{"formula": "bare silicon (001) surface with a 2×1 reconstruction", "case": "band of the Ge-Si stretch of SiH2 bonded to Cl and Ge (mixed with the motion of the slab's own bonds; one mode per cell) at the reacting site after the step SiH3Cl(g) → SiH2Cl* + H* (at the two atoms of one dimer (bare Si and bare Ge)), 2.4 nm² per periodic cell", "xc": "r2SCAN+rVV10", "remark": "the product may have lower forms", "harmonic vibrational frequency [cm^-1]": 357, "ν̃_harm with H replaced by ²H [cm^-1]": 341}
{"formula": "clean GaN(10-10)", "case": "ordered monolayer of the phosphonic acid C4H11O3P (R-PO(OH)2 → RPO3H* + H*, R = butyl, H* on a surface anion), Γ = 3.04 molecules nm⁻², 1/cell", "xc": "rev-vdW-DF2", "remark": "not checked against measurements; protons moved, so the layer isn't quite the equation's product", "reaction energy per molecule relative to the uncoated surface and gas-phase molecules (negative = favorable) [eV]": -5.43, "reaction energy per unit area relative to the uncoated surface and gas-phase molecules (negative = favorable) [eV/nm²]": -16.5}
{"formula": "HZO", "sg": "Pc, no. 7", "case": "substitutional zinc on the hafnium site (Zn_Hf), μ_tot(q = -1) = 1 μB, μ_tot(q = -2) = 0 μB", "xc": "r2SCAN", "remark": "one charge is never the lowest (negative U); the host also self-traps holes; such energies were too low in their lab check", "Franck-Condon photoionization energy for hole release from charge -1 [eV]": 1.43}
{"formula": "clean aluminum (111) surface", "case": "ordered monolayer of the phosphonic acid C12H24F3O3P (R-PO(OH)2 → RPO3H* + ½ H2, R = 12,12,12-trifluorododecyl), Γ = 4.15 molecules nm⁻², 2/cell", "xc": "rev-vdW-DF2", "number of gauche torsions along the tails, Ng [per cell]": 0, "average number of bonds between adsorbate and surface, Nb [per molecule]": 2, "average adsorbate–substrate bond length d(O–Al) [angstrom]": 1.95}
{"formula": "2H-MoTe2 (P63/mmc) with N on 1% of the Te sites (2.6×10²⁰ cm⁻³)", "case": "bulk layered crystal, periodic array of neutral dopants, at the undoped r2SCAN+rVV10 lattice, no spin-orbit coupling", "xc": "LAK on r2SCAN+rVV10 geometries", "remark": "not checked against measurements", "calculated host bandgap before doping [eV]": 0.942, "calculated gap between occupied and unoccupied bands of the doped supercell at the sampled k-points [eV]": 0.238}
{"formula": "monoclinic ZrO2", "sg": "P21/c", "case": "La on Zr's site next to Ti on Zr's site, in its lowest form at each charge", "xc": "HSE06", "remark": "not checked against measurements", "P_min (q = -1, EF at VBM), lowest principal value of the elastic dipole tensor Pij (P > 0 for expansion) [eV]": 4.5, "second-largest principal value of the elastic dipole tensor Pij at q = -1 with the Fermi level at the valence band edge (positive sign for expansion) [eV]": 10.7, "highest principal component of the elastic dipole tensor, P_max (charge state -1, Fermi level at the valence band maximum, positive for expansion of the host) [eV]": 22.9}
{"formula": "amorphous In-Ga-Zn oxide (In:Ga:Zn = 2:1:3)", "case": "H atom (neighbours In at 1.79 Å (which has 5 O); nearest O at 2.84 and 2.88 Å) at an O vacancy holding one H (charge -1; as H on metal; the missing O was bonded to 3 In; nearest metals In at 2.1 Å, In at 2.6 Å, In at 2.6 Å, Ga at 2.6 Å and Ga at 3.1 Å)", "xc": "r2SCAN", "remark": "such values missed their lab check, which had only other elements; a learned potential made the glass; the structure isn't a minimum in HSE06; it may ionize in a larger cell; metals trap two of the electrons, and in HSE06 such forms are almost never as stable as charge +1", "nuclear quadrupole coupling constant C_Q of ²H [MHz]": 0.051, "quadrupolar asymmetry parameter ηQ": 0.02}
{"formula": "cleavage of Al(CH3)BrCl* into Al(CH3)Br* + Cl* on a D0₂₃ ZrAl3(110) slab terminated by Al", "xc": "harmonic transition-state theory on r2SCAN+rVV10//rev-vdW-DF2", "remark": "the same calculation in rev-vdW-DF2 missed its lab check on barriers", "200 °C forward rate constant, log10(k/s⁻¹)": 10.8, "300 °C forward rate constant, log10(k/s⁻¹)": 11.1, "400 °C forward rate constant, log10(k/s⁻¹)": 11.3, "base-10 logarithm of the per-site reverse rate constant in s⁻¹ at 300 °C and unit coverages": 10.9, "log10 of the reactive sticking coefficient at 300 °C": 0.0}